Calculated properties

Compound, Space group, Method, Lowest optical-branch frequency at the BZ center (negative for an imaginary mode) [cm-1]
Cr2Mn, Cmcm, MEAM (force field), 100.3